DFT results

PBEsol predicts that the band of the symmetric Si-H stretch of SiH2 bonded to Cl and Sn (one mode per cell) at the reacting site after the step SiH2Cl2(g) → SiH2Cl* + Cl* (at the two atoms of one dimer (bare Si and bare Sn)) on otherwise H-covered Si(001)-2×1 (2.4 nm² cell) (remark: not checked against measurements; the product may have lower forms) has a per-cell infrared absorption intensity for light polarized normal to the surface of 8.3 km/mol.
r²SCAN+rVV10//rev-vdW-DF2 gives AlHCl2* → AlHCl* + Cl* on the Al-terminated RuAl(100) surface (remark: the same calculation in rev-vdW-DF2 missed its lab check) a barrier height from the adsorbed reactant to the transition state of 0.92 eV and an apparent activation energy relative to the gas-phase reactant of -1.82 eV.
r²SCAN with HSE06 band edges + a polaron self-interaction correction gives zirconium-site yttrium in orthorhombic zirconia (space group Pca2_1) (remark: a charge may not be stable; such peaks were too low in GaN; this method missed its lab check on levels) a PL band maximum ħω_max for radiative capture of a CBM electron in charge state 0 of 3.69 eV.
r²SCAN-D4/SMD//B3LYP-D4 gives the formation of Si(OH)(SiH3)(OSiH3)2 and SiH4 from H2O and Si(SiH3)2(OSiH3)2 in aqueous solution (undissociated solutes at 1 mol L⁻¹ in pure water, no explicit solvent molecules) (remark: checked against only a few measurements) a free-energy change ΔG from reactants to products at 25 °C of -123.3 kJ mol⁻¹.
LDA gives Hf0.5Zr0.5O2:Zn (Pca2₁, 9.38% cation-site substitution, 4.69% of O sites vacant for charge balance) (unstressed, one Zr15Hf14Zn3O61 special quasi-random structure, single-domain, long axis labelled 1, positive 3 along the polarization relative to the fluorite parent phase) (remark: not checked against measurements; linear only in small strains) an elastic constant C44 of 66 GPa, an elastic constant C55 of 61 GPa and an elastic constant C66 of 88 GPa.
B2GP-PLYP-D3(BJ)//ωB97X-D3(BJ) gives the gas-phase dissociative electron attachment e⁻ + FeF2(CO)4 → FeF(CO)4 + F⁻ (remark: not checked against measurements; the double hybrid and the other functionals disagree; a ground state's spin is unsure) a thermochemical onset at 0 K of -0.88 eV.
r²SCAN-D4//PBE0-D3(BJ) gives the gas-phase reaction La(iPrCp)3 + NH3 → La(iPrCp)2(NH2) + iPrCpH (remark: not checked against measurements; the saddle lies below the separated products; the barrier from the reactants' complex may be much higher) a one-step activation enthalpy at 298 K relative to the separated reactants of 73.1 kJ mol⁻¹.
scalar-relativistic r²SCAN predicts that an isolated neutral He–Os atom pair (lowest state found, V(r)/(Z_1Z_2e²/4πε_0r)) (remark: not checked against measurements; lacks spin-orbit coupling, which matters here) has a screening function χ at an internuclear separation of 1.2 Å of 0.00348, a screening function χ at an internuclear separation of 1.3 Å of 0.00239, a screening function χ at an internuclear separation of 1.4 Å of 0.00173, a screening function χ at an internuclear separation of 1.5 Å of 0.00137, a screening function χ at an internuclear separation of 1.6 Å of 0.00121 and a screening function χ at an internuclear separation of 1.8 Å of 0.000803.
HSE06 on r²SCAN geometries gives an O atom (bonded to 2 In and 1 Ga; 2.86 Å from the defect) at an O vacancy holding two H (charge 0; as two H on metals; the missing O was bonded to 2 In and 1 Ga; nearest metals In at 2.0 Å, Ga at 2.0 Å, In at 2.9 Å, Ga at 3.6 Å and Ga at 3.9 Å) in am-InGaZnO4 (remark: such values missed their lab check; a learned potential made the glass; includes a lasting rearrangement of the glass) a ¹⁷O quadrupolar coupling constant C_Q of 5.43 MHz.
HSE06 on r²SCAN+rVV10 geometries predicts that a free-standing HfO2 slab (parent phase: polar orthorhombic Pca21, orientation: (001), cation layers: 4) (polar axis along c, clean surfaces, labeled by the as-cut polarization) (remark: not checked against measurements) has a parent bulk phase energy with the monoclinic (P21/c) bulk set to zero of 72.4 meV per cation.
PW6B95-D3(BJ)//ωB97X-D3(BJ) gives the metathesis reaction SnCl4 + Zn(C2H5)2 → Sn(C2H5)Cl3 + Zn(C2H5)Cl in the gas phase (remark: not checked against measurements) a H(products) − H(reactants) at 298 K of -106.3 kJ mol⁻¹.
RPBE on r²SCAN geometries predicts that substitutional boron on an tantalum site in a-Ta50Si20N30 (mean of the per-site values) (remark: not checked against measurements; a learned potential made the glass; sites were chosen for an easy hop of the host's atom) has a jump barrier into an adjacent tantalum vacancy of 1.15 eV.